Simulation summary

Formula & Symmetry & Functional & Result \\
\hline
RbAlF$_{4}$ (rubidium tetrafluoroaluminate) & Pmmn & DFT (r2SCAN) & one-dimensional rms displacement of Rb atoms at 0 K 0.051 Å; one-dimensional rms displacement of Al atoms at 0 K 0.044 Å; one-dimensional rms displacement of F atoms at 0 K 0.064 Å \\
Ge$_{2}$P$_{2}$S$_{6}$ & P2$_{1}$/c & DFT (r2SCAN) & one-dimensional rms displacement of Ge atoms at 0 K 0.053 Å; one-dimensional rms displacement of P atoms at 0 K 0.048 Å; one-dimensional rms displacement of S atoms at 0 K 0.059 Å \\
Ag$_{2}$CuTaS$_{4}$ & Pmn2$_{1}$ & DFT (r2SCAN) & one-dimensional rms displacement of Ag atoms at 0 K 0.057 Å; one-dimensional rms displacement of Cu atoms at 0 K 0.057 Å; one-dimensional rms displacement of Ta atoms at 0 K 0.035 Å; one-dimensional rms displacement of S atoms at 0 K 0.055 Å \\
ZnSnSbP & I2$_{1}$2$_{1}$2$_{1}$ & r²SCAN+rVV10 & one-dimensional rms displacement of Zn atoms at 0 K 0.049 Å; one-dimensional rms displacement of Sn atoms at 0 K 0.039 Å; one-dimensional rms displacement of Sb atoms at 0 K 0.039 Å; one-dimensional rms displacement of P atoms at 0 K 0.051 Å \\
Ba$_{3}$SmInS$_{6}$ & R-3c & r²SCAN+rVV10 & one-dimensional rms displacement of Ba atoms at 0 K 0.039 Å; one-dimensional rms displacement of Sm atoms at 0 K 0.035 Å; one-dimensional rms displacement of In atoms at 0 K 0.038 Å; one-dimensional rms displacement of S atoms at 0 K 0.054 Å \\
Ra2ScO3F & I4mm & DFT (r2SCAN) & one-dimensional rms displacement of Ra atoms at 0 K 0.032 Å; one-dimensional rms displacement of Sc atoms at 0 K 0.040 Å; one-dimensional rms displacement of O atoms at 0 K 0.062 Å; one-dimensional rms displacement of F atoms at 0 K 0.071 Å \\
Li$_{2}$Ni$_{3}$AsO$_{8}$ & R-3 & r²SCAN+U & one-dimensional rms displacement of Li atoms at 0 K 0.079 Å; one-dimensional rms displacement of Ni atoms at 0 K 0.035 Å; one-dimensional rms displacement of As atoms at 0 K 0.032 Å; one-dimensional rms displacement of O atoms at 0 K 0.050 Å \\
Gd$_{4}$Si$_{3}$S$_{12}$ & R3c & DFT (r2SCAN) & one-dimensional rms displacement of Gd atoms at 0 K 0.039 Å; one-dimensional rms displacement of Si atoms at 0 K 0.047 Å; one-dimensional rms displacement of S atoms at 0 K 0.053 Å \\